{"formula": "YAlO3", "sg": "R32", "case": "+2% isotropic strain within the (0001) plane", "xc": "MACE-MPA-0 (machine-learned potential)", "strain energy [meV atom⁻¹]": 9.466, "average in-plane stress (tensile positive) [GPa]": 6.361}
{"formula": "spinel MgRh2O4", "sg": "Fd-3m", "case": "+2% isotropic strain within the (111) plane", "xc": "MACE-MPA-0 (machine-learned potential)", "strain energy [meV atom⁻¹]": 5.985, "average in-plane stress (tensile positive) [GPa]": 4.180}